Calculated properties

crystal; symmetry; method; result
orthorhombic InRu₂Nb₂; No. 63; r²SCAN; "average Bader charge of Nb 0.89 e; average Bader charge of Ru -1.00 e; average Bader charge of In 0.22 e"
TlRhPaS3; Cmcm; r²SCAN; "average Bader charge of Tl 0.66 e; average Bader charge of Rh -0.02 e; average Bader charge of Pa 2.14 e; average Bader charge of S -0.93 e"
hexagonal RuTa₃Hf₂; No. 194; r²SCAN; "average Bader charge of Hf 1.29 e; average Bader charge of Ta -0.21 e; average Bader charge of Ru -1.96 e"
Pb2NiTeO6; Fm-3m; r²SCAN+U; "average Bader charge of Pb 1.46 e; average Bader charge of Ni 1.43 e; average Bader charge of Te 3.45 e; average Bader charge of O -1.30 e"